Calculated properties

wurtzite AlN, N-site Sb, charge +3, spin 3/2, about C3v symmetry, nucleus: Al with 4 N at 1.87 to 1.98 Å, 1 Sb at 2.54 Å and 3 Al at 2.55 Å, 2.54 Å from the atom with the most spin / PBEsol on HSE06 geometries (remark: the ground state is unsure; the isotropic part lacks core polarization) / isotropic component of the aluminum-27 hyperfine interaction: -6.68 MHz / ²⁷Al anisotropic hyperfine constant b (A∥ = a + 2b): 1.09 MHz